| crystal | space group | case | functional | remark | isotropic ⁶⁹Ga hyperfine coupling a [MHz] | axial ⁶⁹Ga hyperfine coupling b (A∥ = a + 2b) [MHz] |
|---|---|---|---|---|---|---|
| InGaZnO4 | P2/m | complex of a zinc vacancy defect and a substitutional hafnium impurity at the indium site (VZn–HfIn), Ga and Zn ordered in rows, charge 0, spin 1/2, on the In site with 6 O at a mean 2.19 Å, about C1 symmetry, nucleus: Ga with 4 O at 1.84 to 1.88 Å, 2.42 Å from the atom with the most spin | DD-PBE0 on HSE06 geometries | this charge is never the stable one; the isotropic part lacks core polarization | -55.4 | 1.03 |
| wurtzite GaN | P63mc | interstitial N, charge +1, spin 1, about Cs symmetry, nucleus: Ga with 4 N at 1.92 to 1.95 Å, 4.58 Å from the atom with the most spin, mean of 2 alike | PBEsol on HSE06 geometries | the isotropic part lacks core polarization | 10.2 | 1.16 |
| β-Ga2O3 | - | substitutional iron impurity at the gallium site (FeGa), charge 0, spin 5/2, on the Ga site with 6 O at a mean 2.00 Å, about Cs symmetry, nucleus: Ga with 6 O at 1.94 to 2.07 Å, 3.05 Å from the atom with the most spin, mean of 2 alike | PBEsol on HSE06 geometries | the isotropic part lacks core polarization | 7.08 | 0.76 |
| zinc-blende GaAs | F-43m | nitrogen in an interstitial position (N_{i}), charge 0, spin 1/2, about C2v symmetry, nucleus: Ga with 4 As at 2.43 to 2.45 Å, 5.8 Å from the atom with the most spin, mean of 4 alike | DD-PBE0 on HSE06 geometries | the isotropic part lacks core polarization | 23.5 | 2.67 |
| zinc-blende GaP | - | gallium vacancy defect (VGa), charge 0, spin 3/2, about Td symmetry, nucleus: Ga with 4 P at 2.36 to 2.38 Å, 2.36 Å from the atom with the most spin, mean of 12 alike | PBEsol on HSE06 geometries | the isotropic part lacks core polarization | -4.28 | 1.61 |
| diamond cubic Si | Fd-3m | Ga on Si's site next to a vacancy of Si, charge -1, spin 1, about C3v symmetry, nucleus: Ga with 3 Si at 2.39 Å, part of the defect, 3.73 Å from the atom with the most spin | PBEsol on HSE06 geometries | the isotropic part lacks core polarization | -8.12 | -2.48 |